{"formula": "2H-MoSe2:V (P63/mmc, 12.5% Mo-site substitution, [V] = 2.0×10²¹ cm⁻³)", "case": "bulk layered crystal, periodic array of neutral dopants, at the undoped r2SCAN+rVV10 lattice, no spin-orbit coupling", "xc": "TASK on r²SCAN+rVV10 geometries", "remark": "not checked against measurements", "share of the conduction band edge on V [%]": 12, "spin splitting of the conduction band edge (minority minus majority) [eV]": 0.096}